Simulation summary

4H-SiC, point defect Co_i, spin-polarized, total moment 2 μB at charge state +1 and 1 μB at charge state 0, not the lowest-energy structure but a metastable one at charge state 0; HISS + one-dimensional multiphonon theory with HSE06 coupling (remark: one charge is never the lowest (negative U); a lower electronic state was found; one vibration describes it poorly; other routes probably dominate; such values missed their lab check badly, and real capture can be far faster); σ_n (direct multiphonon, 300 K, q = +1) 8.6e-15 cm²
beta-Si3N4 [P63/m], interstitial N, net spin 0 μB at charge +1 and 1 μB at charge 0; r2SCAN + one-dimensional multiphonon theory with HSE06 coupling (remark: other routes probably dominate; such values missed their lab check badly, and real capture can be far faster); direct multiphonon-emission cross section for valence-band hole capture at room temperature, q = 0 3.8e-17 cm²
diamond cubic Si, V_Si-Li_i complex, total magnetic moment 3 μB for q = 0 and 2 μB for q = -1; DD-r2SCAN + one-dimensional multiphonon theory with HSE06 coupling (remark: the spin is unsure; the carrier changes its orbital on the way; from an extrapolated curve; such values missed their lab check badly, and real capture can be far faster); σ_n (direct multiphonon, 300 K, q = 0) 1.9e-16 cm²
monoclinic ZrO2 [P21/c, No. 14], point defect Re_Zr, total magnetic moment 0 μB for q = +3 and 1 μB for q = +2; HISS + one-dimensional multiphonon theory with HSE06 coupling (remark: the host also self-traps holes; the repulsion is overstated; such values missed their lab check badly, and real capture can be far faster); direct multiphonon-emission cross section for valence-band hole capture at room temperature, q = +2 2.3e-23 cm²
zinc-blende SiGe, point defect V_Si, ordered compound, not a random alloy, M_tot(q = 0) = 2 μB, M_tot(q = -1) = 3 μB, q = 0 in a local, not global, energy minimum; r2SCAN + one-dimensional multiphonon theory with HSE06 coupling (remark: the spin is unsure; from an extrapolated curve; other routes probably dominate; such values missed their lab check badly, and real capture can be far faster); σ_n (direct multiphonon, 300 K, q = 0) 9.7e-24 cm²; direct multiphonon-emission cross section for valence-band hole capture at room temperature, q = -1 9.9e-18 cm²
wurtzite ZnO, point defect Pd_Zn, total magnetic moment 3 μB for q = +1 and 2 μB for q = 0; HSE06 + one-dimensional multiphonon theory (remark: from an extrapolated curve; other routes probably dominate; such values missed their lab check badly, and real capture can be far faster); σ_n (direct multiphonon, 300 K, q = +1) 7.7e-18 cm²; σ_n (direct multiphonon, 150 K, q = +1) 5.8e-18 cm²; σ_n (direct multiphonon, 450 K, q = +1) 1e-17 cm²; direct multiphonon electron capture coefficient at room temperature for the defect in charge state +1 1.8e-10 cm³/s; E_σ for electron capture near 300 K, initial charge state q = +1 0.02 eV
β-Ga2O3 [C2/m, No. 12], point defect C_O, 3-fold Ga-coordinated O site, mean distance 1.91 Å, total magnetic moment 1 μB for q = +3 and 0 μB for q = +2, metastable configuration for q = +3; r2SCAN + one-dimensional multiphonon theory with HSE06 coupling (remark: it has rearranged away from the named sites; one charge is never the lowest (negative U); the host also self-traps holes; the repulsion is overstated; such values missed their lab check badly, and real capture can be far faster); direct multiphonon-emission cross section for valence-band hole capture at room temperature, q = +2 1.2e-24 cm²
zinc-blende GaAs [F-43m], Ti on Ga's site, net spin 0 μB at charge +1 and 1 μB at charge 0; DD-r2SCAN + one-dimensional multiphonon theory with HSE06 coupling (remark: other routes probably dominate; such values missed their lab check badly, and real capture can be far faster); direct multiphonon-emission cross section for valence-band hole capture at room temperature, q = 0 2.7e-21 cm²